With r²SCAN, we obtain for In on As's site in CuAu-I ordered InGaAs2 (space group P-4m2) (In and Ga in alternate (001) planes (the real alloy is mostly random), charge +2) (remark: such values missed their lab check, which had only other elements; the ground state's spin is unsure; one k-point can split like atoms by about 0.3 eV) an In 3d binding energy shift relative to defect-free bulk in the initial-state approximation (single atom 0.0 Å from the defect centre) of 0.81 eV, a Ga 2p binding energy shift relative to defect-free bulk in the initial-state approximation (single atom 2.6 Å from the defect centre) of -0.09 eV, a Ga 2p binding energy shift relative to defect-free bulk in the initial-state approximation (single atom 2.7 Å from the defect centre) of 0.27 eV, an In 3d core-electron binding energy shift ΔCEBE referenced to defect-free bulk (initial-state model, mean of 2 atoms at a distance of 3.0 Å from the defect centre) of 0.79 eV and an In 3d binding energy shift relative to defect-free bulk in the initial-state approximation (single atom 4.6 Å from the defect centre) of 0.37 eV.
Calculations on the $\mathrm{Hf_{In}}$–$\mathrm{N_{O}}$ complex in bixbyite In$_2$O$_3$ (charge state 0, at the In site coordinated by 6 O at 2.13–2.23 Å) with r²SCAN (remark: such values missed their lab check, which had only other elements) yield an In 3d core-electron binding energy shift ΔCEBE referenced to defect-free bulk (initial-state model, mean of 2 atoms at a distance of 2.6 Å from the defect centre) of -0.14 eV, an In 3d binding energy shift relative to defect-free bulk in the initial-state approximation (single atom 2.9 Å from the defect centre) of -0.20 eV, an In 3d binding energy shift relative to defect-free bulk in the initial-state approximation (single atom 3.5 Å from the defect centre) of 0.05 eV, an In 3d binding energy shift relative to defect-free bulk in the initial-state approximation (single atom 3.8 Å from the defect centre) of 0.07 eV and an In 3d binding energy shift relative to defect-free bulk in the initial-state approximation (single atom 5.1 Å from the defect centre) of -0.12 eV.